Calculated properties

Within r2SCAN, CaCuScS3 in Pnma is found to have a mean atoms-in-molecules (AIM) charge on Ca of 1.55 e, a mean atoms-in-molecules (AIM) charge on Cu of 0.44 e, a mean atoms-in-molecules (AIM) charge on Sc of 1.85 e and a mean atoms-in-molecules (AIM) charge on S of -1.28 e.
Within r2SCAN, CsNa4Ag3F12 in Im-3 is found to have a mean atoms-in-molecules (AIM) charge on Cs of 0.92 e, a mean atoms-in-molecules (AIM) charge on Na of 0.90 e, a mean atoms-in-molecules (AIM) charge on Ag of 1.31 e and a mean atoms-in-molecules (AIM) charge on F of -0.71 e.
Within r2SCAN, the lanthanum chromium nitride LaCr₄N₄ in I4/m, No. 87 is found to have a mean atoms-in-molecules (AIM) charge on La of 1.74 e, a mean atoms-in-molecules (AIM) charge on Cr of 1.16 e and a mean atoms-in-molecules (AIM) charge on N of -1.59 e.
Within r2SCAN, YAl2Sn2 in Cmcm is found to have a mean atoms-in-molecules (AIM) charge on Y of 1.50 e, a mean atoms-in-molecules (AIM) charge on Al of 0.04 e and a mean atoms-in-molecules (AIM) charge on Sn of -0.79 e.
SrCu3S3 in P63/m was studied in r2SCAN, where its mean atoms-in-molecules (AIM) charge on Sr equals 1.53 e, its mean atoms-in-molecules (AIM) charge on Cu equals 0.52 e and its mean atoms-in-molecules (AIM) charge on S equals -1.03 e.
TlCeO(PO4) in C2/c was studied in r2SCAN, where its mean atoms-in-molecules (AIM) charge on Tl equals 0.80 e, its mean atoms-in-molecules (AIM) charge on Ce equals 2.47 e, its mean atoms-in-molecules (AIM) charge on P equals 3.86 e and its mean atoms-in-molecules (AIM) charge on O equals -1.43 e.
BaLa(BO3)2 in C2/c was studied in r2SCAN, where its mean atoms-in-molecules (AIM) charge on Ba equals 1.67 e, its mean atoms-in-molecules (AIM) charge on La equals 2.28 e, its mean atoms-in-molecules (AIM) charge on B equals 2.40 e and its mean atoms-in-molecules (AIM) charge on O equals -1.46 e.
LaNiAl₄ intermetallic in Pmma, No. 51 was studied in r2SCAN, where its mean atoms-in-molecules (AIM) charge on La equals 1.17 e, its mean atoms-in-molecules (AIM) charge on Ni equals -3.73 e and its mean atoms-in-molecules (AIM) charge on Al equals 0.64 e.
Within r2SCAN, La3Pd4Sn7 in C2/m is found to have a mean atoms-in-molecules (AIM) charge on La of 1.50 e, a mean atoms-in-molecules (AIM) charge on Pd of -0.95 e and a mean atoms-in-molecules (AIM) charge on Sn of -0.10 e.
MgIn₁₂Ga₇ intermetallic in R-3, No. 148 was studied in r2SCAN, where its mean atoms-in-molecules (AIM) charge on Mg equals 1.54 e, its mean atoms-in-molecules (AIM) charge on In equals 0.04 e and its mean atoms-in-molecules (AIM) charge on Ga equals -0.29 e.
the potassium copper manganese bromide KCuMn₂Br₈ in P-3, No. 147 was studied in r²SCAN+U+rVV10, where its mean atoms-in-molecules (AIM) charge on K equals 0.89 e, its mean atoms-in-molecules (AIM) charge on Cu equals 0.89 e, its mean atoms-in-molecules (AIM) charge on Mn equals 1.32 e and its mean atoms-in-molecules (AIM) charge on Br equals -0.55 e.
the potassium copper ruthenium fluoride K₂Cu₃RuF₁₂ in R-3m, No. 166 was studied in r²SCAN+U, where its mean atoms-in-molecules (AIM) charge on K equals 0.94 e, its mean atoms-in-molecules (AIM) charge on Cu equals 1.45 e, its mean atoms-in-molecules (AIM) charge on Ru equals 2.19 e and its mean atoms-in-molecules (AIM) charge on F equals -0.70 e.